First-principles data

Within r²SCAN+rVV10, butanethiol adsorbed on Ru(0001), with a quarter layer of O in hcp hollows (2×2) (1.01 nm² cell) is found to have a nearest-neighbour distance from the molecule's S to surface Ru of 2.40 Å, a nearest-neighbour distance from the molecule's H to surface O of 2.27 Å and a total Bader charge of the adsorbed molecule of 0.14 e.